Simulation summary

compound	case	method	remark	max. recoil KE of any N slab atom [eV]	max. recoil KE of any H slab atom [eV]	max. recoil KE of any F slab atom [eV]
β-phase Si₃N₄(0001) with F at 6.0 per nm² and NH at 6.0 per nm²	one impact of a neutral 25 eV Ar atom, at normal incidence onto a 0 K slab, aimed 0.1 Å from the highest Si, flight line 0.93 Å from F (height 1.1 Å above the top) and 0.10 Å from Si (depth 0.1 Å below the top)	r²SCAN molecular dynamics	one trajectory, not a mean	1.18	0.33	9.37